First-principles data

siloxane-bridged α-quartz SiO2(0001), bare, C atom (in C3H8N; bonded to 3 H and C) of the adsorbed product of the step Hf(NEtMe)4 → Hf(NEtMe)3* + NEtMe*, adsorbed at an areal density of 0.70/nm² by PBEsol ΔSCF on r2SCAN+rVV10 geometries (remark: its lab check passed, but had no case like this; the product may have lower forms) → E_B(C 1s) (adsorbate-free surface E_vac = 0, calibrated to one experimental line) 290.84 eV
a-In–Ga–Zn–O with cation ratio In:Ga:Zn = 5:1:6, O atom (bonded to 1 Ga and 3 Zn; to 1 Ga and 2 Zn without the defect; 2.56 Å from the defect) at an O vacancy holding one H (charge -1; as H on metal; the missing O was bonded to 1 In, 1 Ga and 2 Zn; nearest metals Ga at 1.5 Å, Zn at 1.9 Å, In at 2.0 Å, Zn at 2.7 Å and Zn at 2.8 Å) by r2SCAN (remark: such values missed their lab check; a learned potential made the glass; it may ionize in a larger cell; metals trap two of the electrons, and in HSE06 such forms are almost never as stable as charge +1) → ¹⁷O NMR quadrupolar coupling parameter C_Q -1.67 MHz, quadrupolar asymmetry 0.51
amorphous InGaO_x (In/Ga = 1/5), Ga atom (bonded to 5 O at 1.88 to 2.04 Å), non-defective cell, melt-quench realization 3 by HSE06 on r2SCAN geometries (remark: such values missed their lab check; a learned potential made the glass) → ⁷¹Ga quadrupole coupling constant (C_Q) 17.0 MHz
beta-Ga2O3 (space group C2/m), S on O's site next to Zn on Ga's site, charge +1, on the O site with 3 Ga at 1.84 to 1.94 Å and the Ga site with 6 O at 1.94 to 2.07 Å, atom: S with 1 O at 1.71 Å, 2 Ga at 2.24 to 2.38 Å and 1 Zn at 2.65 Å, part of the defect by r2SCAN ΔSCF (remark: such values missed their lab check, which had only other elements) → S 2p BE shift referenced to the sulfur-on-oxygen defect with charge 0 2.54 eV, initial-state contribution to the S 2p core-level shift relative to substitutional S on the O site in charge state 0 2.48 eV, final-state contribution to the S 2p core-level shift relative to S on the O site in charge state 0 0.06 eV
PH2* → PH* + H* on Al/Cu-terminated θ-CuAl2(101) by harmonic transition-state theory on rev-vdW-DF2 (remark: this method missed its lab check on barriers) → log10 k_fwd (s⁻¹) at 200 °C 6.4, log10 k_fwd (s⁻¹) at 300 °C 7.6, log10 k_fwd (s⁻¹) at 400 °C 8.4, log10(k_rev/s⁻¹) at 300 °C, per site at unit coverages 5.6
amorphous InZnO_x (In/Zn = 1/1), In atom (bonded to 5 O; 3.08 Å from the defect) at interstitial H (charge -1; as a hydroxyl; nearest metals Zn at 2.5 Å, Zn at 2.5 Å, In at 2.6 Å, In at 2.9 Å and In at 3.1 Å) by r2SCAN (remark: not checked against measurements; a learned potential made the glass; it may ionize in a larger cell; metals trap two of the electrons, and in HSE06 such forms are almost never as stable as charge +1; includes a lasting rearrangement of the glass; without the cell's charged background, about 0.2 eV higher per unit of positive charge; with the core hole its sign may differ) → initial-state indium 1s core-electron binding energy minus its mean value in the film without defects 0.25 eV, initial-state In 1s core-level binding energy shift relative to the same atom in the defect-free structure -0.05 eV
adsorbate-free rutile-type GeO2(110), ordered monolayer of the carboxylic acid C11H5F17O2 (R-COOH → RCOO* + H*, R = 1H,1H,2H,2H-perfluorodecyl, H* on a surface anion), packing density 2.8 molecules/nm², 1 per supercell by rev-vdW-DF2 (remark: this kind of calculation missed its lab check; sensitive to the slab's thickness) → monolayer thickness (top atom of the uncoated surface to top atom of the molecules, excluding H) 11.0 Å
the third intermediate in the aqueous cleavage of the Ti-N bond of Ti(NH2)3-NHTi(NH2)3 (a cluster model of a nitrogen-rich nitride of Ti) by HO2⁻ (keeping its O-O bond), 3 further explicit waters, etchant at 1 mol/L, a path on which the metal first binds the new group; at this point: with the bond whole and a new group other than water on the metal by ωB97M-V/SMD//B3LYP-D4 → Ti-N Wiberg bond order (bond to the leaving group) 0.50, intrinsic atomic orbital partial charge on the central titanium atom 1.30 e, IAO-derived partial atomic charge on the N being displaced -0.94 e
beta-silicon nitride (space group P63/m), Hf_Si-Mg_Si pair, total spin moment of 1 μB in the -1 charge state and 0 μB in the -2 charge state by DD-r2SCAN (remark: such values missed their lab check) → relaxation energy in charge state -1, from the equilibrium geometry of charge state -2 0.85 eV, Huang-Rhys parameter for charge state -1, from the relaxed geometry of charge state -2 14, effective phonon energy at charge -1, -1/-2 configuration coordinate 50 meV, relaxation energy in charge state -2, from the equilibrium geometry of charge state -1 0.93 eV, Huang-Rhys parameter for charge state -2, from the relaxed geometry of charge state -1 15, effective phonon energy at charge -2, -1/-2 configuration coordinate 55 meV
hydroxylated α-Al2O3(0001) slab bearing 15.3 bridging OH per square nanometer of surface, band of the C-C stretch of CH2 bonded to two C (mixed with the bend of CH bonded to two C and Ru; one mode per cell) at the reacting site after the step Ru(chd)(CO)3 → Ru(chd)(CO)2* + CO (chd = 1,3-cyclohexadiene), 1.4 nm² supercell by PBEsol (remark: the product may have lower forms) → bond length averaged over the stretching bonds 1.515 Å
magnesium zinc selenide (MgZn7Se8) (space group F-43m), As_Zn, alloy with ordered site occupancy, 4b crystallographic site with 4 adjacent selenium atoms, 2.47 Å away on average by r2SCAN with HSE06 band edges (remark: the host's gap may be too narrow) → donor level (0/+) above E_v 1.74 eV, donor level (0/+) below E_c 0.75 eV, acceptor level (-/0) above E_v 2.14 eV, acceptor level (-/0) below E_c 0.36 eV
glassy ZrF4, reaction Zr(NMe2)* + F* + HNMe2(g) → Zr(NMe2)2* + HF(g) at a top Zr atom (originally bonded to 6 F), surface unit cell of 1.39 nm² by r2SCAN+rVV10 (remark: not checked against measurements; a state may be metastable; one site of one small amorphous model) → reaction energy for uptake of the ligand 1.15 eV
Ir(111) surface with a 1/4 ML (2×2) oxygen overlayer in fcc hollow sites, Cl atom (bonded to W, and to Ir of the surface; Cl-W 2.58 Å, Cl-surface Ir 2.40 Å) of intact adsorbed WOCl4, adsorbed at an areal density of 0.98/nm² by PBEsol ΔSCF on r2SCAN+rVV10 geometries (remark: not checked against measurements; partly dissociated, with a bond stretched by over 18%; at best metastable, as a reacted form is lower; a bond of the surface opens) → Cl 2p3/2 binding energy shift relative to Cl bonded to W in gas-phase WOCl4 (work function of the adsorbate-free surface added) -2.16 eV
amorphous InZnO_x (In/Zn = 5/1), O atom (bonded to 4 In at 2.08 to 2.50 Å), non-defective cell, melt-quench realization 6 by HSE06 on r2SCAN geometries (remark: such values missed their lab check; a learned potential made the glass) → ¹⁷O NMR quadrupolar coupling parameter C_Q 3.71 MHz
orthorhombic Hf0.5Zr0.5O2 capacitor with TiN(111) electrodes, N atom (bonded to 3 Ti at 2.13 to 2.16 Å and 2 Zr at 2.17 to 2.28 Å; 2.9 Å from the defect's centre; 1.3 Å outside the electrode's outer plane that the polarization points towards) at F on O's site (1.1 Å outside the electrode's outer plane that the polarization points towards) in a stack by PBEsol ΔSCF on r2SCAN geometries (remark: atoms' shifts narrowly missed their lab check; one small model of the interface; includes a wider rearrangement of the stack; atoms move off their sites; the stack's own moments are left out) → XPS binding-energy shift of N 1s from the same atom's defect-free value -0.56 eV, N 1s ΔBE, initial-state part (with defect minus without, same atom) -0.48 eV, final-state component of the N 1s CLS vs. the same atom in the defect-free cell -0.08 eV
amorphous InGaO_x (In/Ga = 2/1), In atom (bonded to 5 O; to 6 O without the defect; 2.09 Å from the defect) at an O vacancy (charge 0; the missing O was bonded to 2 In and 2 Ga; nearest metals In at 1.8 Å, Ga at 1.8 Å, In at 2.1 Å, Ga at 2.3 Å and Ga at 3.7 Å) by HSE06 on r2SCAN geometries (remark: such values missed their lab check, which had only other elements; a learned potential made the glass; the sign means little, as η is near 1) → indium-115 quadrupolar coupling C_Q 267 MHz